Crystal	Symmetry	System	Theory	Remark	Result
non-crystalline In–Ga–Zn oxide with [In]:[Ga]:[Zn] = 1:1:4	-	H atom (neighbours Zn at 1.63 Å (which has 3 O), Zn at 1.95 Å (3 O); nearest O at 2.60 and 2.63 Å) at an O vacancy holding two H (charge 0; as two H on metals; the missing O was bonded to 1 In and 3 Zn; nearest metals Zn at 1.9 Å, Zn at 2.1 Å, Zn at 2.3 Å, In at 2.6 Å and Zn at 3.1 Å)	r²SCAN	such values missed their lab check, which had only other elements; a learned potential made the glass	quadrupole coupling C_Q of ²H 0.046 MHz; field-gradient asymmetry η 0.52
zinc blende AsGa	#216	antisite As on the Ga sublattice next to an O-for-As substitution (As_{Ga}–O_{As}), charge state -1, Cs symmetry	PBEsol at r2SCAN's lattice	may depend on the cell's size and k-points	mean distance from O to 2 Ga neighbours (for the defect's O) 1.905 Å
the gas-phase ion-pair formation e⁻ + GeHCl2 → GeCl2⁺ + H⁻ + e⁻	-	-	B2GP-PLYP-D3(BJ)//ωB97X-D3(BJ)	not checked against measurements	thermochemical threshold energy at 0 K 10.81 eV
unsupported (0001) slab of corundum-type α-Al2O3 (space group R-3c) containing 5 cation layers	-	indexing cell: 4.8 × 4.8 × 13.0 Å, adsorbates: none	r2SCAN+rVV10	not checked against measurements	surface stress along the cell's 4.75 Å edge (positive if tensile) -4.42 N/m; surface stress perpendicular to the cell's 4.75 Å edge (positive if tensile) -4.42 N/m; magnitude of the shear surface stress along the cell's 4.75 Å edge 0.00 N/m
reaction Al(dmap)* → Al* + dmap* on Al/Ni-terminated NiAl(110)	-	dmap: 1-dimethylamino-2-propoxide	r2SCAN+rVV10//rev-vdW-DF2	the same calculation in rev-vdW-DF2 missed its lab check; DFT didn't follow the whole path	activation barrier from the adsorbed reactant 2.07 eV
self-trapped holes (a peroxide at charge +2) in amorphous In-Ga-Zn oxide (In:Ga:Zn = 3:2:1)	-	on atoms within a few Å of an O site at the top of the valence band, originally bonded to In at 2.01 Å, In at 2.04 Å, In at 2.11 Å	HSE06	a learned potential made the glass; not checked against measurements, and a related check on crystals missed; a single hole may be bound too weakly; one site in one model	effective correlation energy U -0.52 eV
methylated a-SiO2 slab modeling SiOCH, bearing 2.8 Si-CH3 groups and 1.4 OH groups per nm²	-	trimethylamine adsorbed, 1.45 nm² supercell, gas pressure 10 Pa	transition-state theory on HSE06-D3(BJ)//r2SCAN+rVV10	not checked against measurements; one patch of a glass that a learned potential made; the slab may have a lower form	log10 of the equilibrium fractional coverage by the intact molecule, ignoring reactions (250 °C) -4.6
non-crystalline In–Ga–Zn oxide with [In]:[Ga]:[Zn] = 5:1:6	-	O atom (bonded to 1 In and 3 Zn at 1.97 to 2.19 Å), no defects, quench #2	HSE06 on r2SCAN geometries	such values missed their lab check; a learned potential made the glass	quadrupole coupling C_Q of ¹⁷O 2.90 MHz
aqueous half-reaction [Cu(C3H10N2)(H2O)3]²⁺ + e⁻ ⇌ [Cu(C3H10N2)(H2O)]⁺ + 2 H2O	-	ligand, in any protonation state: 1,3-diaminopropane	ωB97M-V/SMD//B3LYP-D4 with 12 explicit outer waters	the method's mean absolute error on like measurements is 0.19 V	standard reduction potential vs SHE -0.16 V
layered hexagonal phase of GaN with a gadolinium cation fraction of 41.7%, constrained to stay flat	-	fully relaxed, single Ga28Gd20N48 SQS	HSE06 on r2SCAN+rVV10 geometries	not checked against measurements; 4f levels left out	highest filled level relative to the wurtzite phase's (aligned at the anions) 0.54 eV; lowest empty level relative to the wurtzite phase's (aligned at the anions) -0.07 eV
free-standing porous graphene (ten atoms of two edge-sharing hexagons removed, all 8 rim atoms singly H-terminated) with one CO molecule on it	-	at the transition state for permeation	r2SCAN+rVV10	-	O-C bond length in the molecule 1.138 Å; widening of the opening (mean in-plane move of the nearest atoms away from the guest) 0.09 Å; largest displacement of an atom of the sheet 1.03 Å; deformation energy of the sheet 0.15 eV; net spin moment 0.00 μB
reaction C6H6* → cyclo[CCHCHCHCHCH]* + H* on Si-terminated tetragonal WSi2(112)	-	-	r2SCAN+rVV10//rev-vdW-DF2	the same calculation in rev-vdW-DF2 missed its lab check	activation barrier from the adsorbed reactant 1.44 eV; energy of the transition state relative to the gas-phase reactant 0.33 eV
aqueous complexation reaction [Mn(H2O)6]³⁺ + F⁻ = [MnF(H2O)5]²⁺ + H2O	-	-	PBE0-D3(BJ)/SMD//B3LYP-D4 with no outer waters	the same calculation in ωB97M-V/SMD missed its lab check; the method's mean absolute error on like measurements is 8.8 log units	log10 of the binding constant at 25 °C 29.4
substitutional W impurity at a lattice site 2.3 Å beneath the (111) surface of Pt	-	-	r2SCAN+rVV10 on rescaled rev-vdW-DF2 geometries	the same calculation in rev-vdW-DF2 missed its lab check on pure metals	substitution energy (W taken from solid W, Pt returned to solid Pt) -2.13 eV
zinc blende AlP	-	Sb-for-Al substitution (Sb_{Al}), charge q = 0, n_def = 1×10²⁰ cm⁻³	r2SCAN + T-matrix and Boltzmann transport	this method missed its lab check	reduction of the lattice thermal conductivity at 300 K 72 %; added thermal resistivity at 300 K 24 m K/kW
H at the Σ17 (530)[001] symmetric tilt boundary in bcc Mo	-	site of lowest segregation energy, one solute atom per 0.87 nm²	r²SCAN	-	shortest H-Mo distance from the solute 1.97 Å; Bader charge of the H solute -0.49 e; Voronoi volume of the H solute 10.0 Å³